First-principles data

## cubic calcium metasilicate perovskite, pressurized to 6 GPa
N12 results
me*: 0.44 mₑ

## OsTlBr6 [R-3m], ε_[11-20] = +1.5%, uniaxial
r²SCAN results
remark: doubtful
me*: 2.08 mₑ